Compound & Space group & Case & Method & Remark & Result & experimental value \\
\hline
SnS₂ & No. 87 & - & GLLB-SC & - & calculated direct band gap 1.338 eV & SnS2 (CdI2 type, P-3m1): smallest direct gap = 2.88 eV (single crystal, forbidden direct transitions, optical absorption) \\
Fe₂Co₂Ni & No. 160 & +1.5% uniaxial strain along [11-20], other dimensions held & GGA-PBEsol & - & average nearest-neighbour interatomic distance 2.452 Å; shortest bond length from Ni to its first coordination sphere 2.473 Å; maximum distance from Ni to its first-shell neighbors 2.502 Å & - \\
VNbO₄ & No. 65 & - & GGA-PBEsol & - & maximum distance from V to its first-shell neighbors 1.973 Å & - \\
CaTi₂GeO₆ & No. 225 & at 9 GPa & CHGNet 0.3.0 (machine-learned potential) & without LO-TO splitting & highest optical phonon frequency at Γ 969 cm^-1 & - \\
IrRu2Co & P-6m2 & - & LAK & doubtful & magnetic moment 0.5 μB per atom & - \\
ScSbS3 & C2/m & - & PBE+D3(BJ) & - & formation energy -1.1 eV atom⁻¹ & - \\
ordered Sn₀.₅Ge₀.₅O₂ & No. 65 & - & HSE06@PBE & - & calculated energy gap 2.3 eV & - \\
YAlBN3 & P3m1 & - & r²SCAN & - & average electron effective mass 0.26 m_0 & - \\
Cr₃B₄ & No. 71 & - & GGA-PBEsol & - & electronic density of states near the Fermi level (within about 0.2 eV) 0.649 states/eV per atom & - \\
ordered InSb₀.₂₅As₀.₇₅ & No. 156 & - & RPBE+D3 & - & volume per atom 31 Å³/atom & - \\
CuIn₃As₂Se₂ & No. 115 & +3% uniaxial strain along [110] & PBE+D3(BJ) & - & volume per atom 27 Å³/atom & - \\
Hg₃S₂Te & No. 156 & - & optB88-vdW & - & formation energy -0.3 eV atom⁻¹ & - \\
SiO2 & I4/mmm & - & GGA-PBE & - & formation energy -2.8 eV atom⁻¹ & SiO2 (low quartz (α-quartz), P3121): formation enthalpy = -910.9 kJ/mol (298 K) \\
FeZnPBr & No. 6 & -0.8% biaxial strain in the (100) plane & GGA-PBE & - & maximum distance from P to its first-shell neighbors 2.513 Å; strain perpendicular to the (100) plane 0.688 % & - \\
TaRu₂Al & No. 123 & - & PET-OMat-S (machine-learned potential) & - & volume per atom 15 Å³/atom & - \\
LaPd₂Ge₂ & No. 139 & at 6 GPa & GGA-PBEsol & - & electronic density of states near the Fermi level (within about 0.2 eV) 0.539 states/eV per atom & - \\